MS-B86bl run on Hg2SnGeP4 (I-4) finished: atomic volume = 24.2 Å³ per atom
optB86b-vdW run on Ti3Si (Pm-3n) finished: atomic volume = 15.3 Å³ per atom
SCAN+rVV10 run on monoclinic Ca2HfZrSbP3 (Pm), external pressure of 4 GPa finished: atomic volume = 21.4 Å³ per atom
DFT-HSE06 run on orthorhombic Cu3Ge, biaxial ε_∥ = -1.5%, (001) plane finished: atomic volume = 12.6 Å³ per atom